{"compound": "wurtzite aluminum nitride", "space_group": "P6₃mc", "system": "Zr(Al)-Nᵢ associate, charge +1, spin 1/2, about C1 symmetry, nucleus: N with 4 Al at 1.86 to 1.91 Å, 2.79 Å from the atom with the most spin", "method": "HSE06", "¹⁴N principal hyperfine coupling constant (smallest in magnitude) [MHz]": 4.68, "intermediate-magnitude principal value of the ¹⁴N hyperfine tensor [MHz]": 4.70, "A(¹⁴N) principal value (largest in magnitude) [MHz]": 9.88, "core spin-polarisation contribution to the ¹⁴N Fermi contact term [MHz]": -1.52}
{"compound": "wurtzite gallium nitride", "space_group": "P6₃mc", "system": "point defect Pd(Ga), charge 0, spin 3/2, about C3v symmetry, nucleus: N with 4 Ga at 1.94 to 1.95 Å, 4.92 Å from the atom with the most spin, mean of 6 alike", "method": "HSE06", "¹⁴N principal hyperfine coupling constant (smallest in magnitude) [MHz]": 0.74, "intermediate-magnitude principal value of the ¹⁴N hyperfine tensor [MHz]": 0.74, "A(¹⁴N) principal value (largest in magnitude) [MHz]": 1.69, "core spin-polarisation contribution to the ¹⁴N Fermi contact term [MHz]": -0.26}
{"compound": "β-silicon nitride", "system": "point defect Bi(Si), charge 0, spin 1/2, about Cs symmetry, nucleus: N with 2 Si at 1.70 Å and 1 Bi at 2.09 Å, 3.32 Å from the atom with the most spin", "method": "HSE06", "remark": "this charge is never the stable one", "¹⁴N principal hyperfine coupling constant (smallest in magnitude) [MHz]": 30.7, "intermediate-magnitude principal value of the ¹⁴N hyperfine tensor [MHz]": 30.9, "A(¹⁴N) principal value (largest in magnitude) [MHz]": 45.3, "core spin-polarisation contribution to the ¹⁴N Fermi contact term [MHz]": -4.01}
{"compound": "c-boron nitride", "system": "point defect Ti(B), charge -1, spin 1, about Td symmetry, nucleus: N with 3 B at 1.49 Å and 1 Ti at 1.89 Å, 1.89 Å from the atom with the most spin, mean of 4 alike", "method": "HSE06", "¹⁴N principal hyperfine coupling constant (smallest in magnitude) [MHz]": -3.02, "intermediate-magnitude principal value of the ¹⁴N hyperfine tensor [MHz]": -3.02, "A(¹⁴N) principal value (largest in magnitude) [MHz]": -3.15, "core spin-polarisation contribution to the ¹⁴N Fermi contact term [MHz]": 0.28}
{"compound": "disilicon dinitride oxide", "space_group": "Cmc2₁", "system": "N(O)-O(N) associate, charge +1, spin 1/2, about C1 symmetry, nucleus: N with 2 Si at 1.66 to 1.70 Å, part of the defect and with the most spin", "method": "HSE06", "¹⁴N principal hyperfine coupling constant (smallest in magnitude) [MHz]": -9.22, "intermediate-magnitude principal value of the ¹⁴N hyperfine tensor [MHz]": -10.8, "A(¹⁴N) principal value (largest in magnitude) [MHz]": 102, "core spin-polarisation contribution to the ¹⁴N Fermi contact term [MHz]": -37.2}